{"compound": "Pt2NiAl4", "space_group": "R-3m", "method": "HSE06", "remark": "without LO-TO splitting", "highest optical phonon frequency at Γ [cm^-1]": 339}